Calculated properties

| Formula | Symmetry | System | Theory | Result | experiment |
|---|---|---|---|---|---|
| A15 Ti3Hg | Pm-3n | (321) surface | r2SCAN | WF 3.68 eV | - |
| Mn₃Ni₅ | Cmmm, no. 65 | - | r2SCAN | bulk modulus B0 168 GPa | - |
| Ge₅SbTe₇ | Cm, no. 8 | - | Meep, on r2SCAN+rVV10 | wire-grid polarizer extinction ratio at 248 nm 17.6 dB; pass-axis transmittance of the wire grid at 248 nm 47 % | - |
| Mg₃(BO₃)₂ | Pnnm, no. 58 | - | r2SCAN | volumetric mass density 3.10 g cm⁻³; energy above the lowest-energy combination of other phases -11 meV/atom; cohesive energy 6.03 eV atom⁻¹ | density = 3.1 g/cm³ (kotoite) |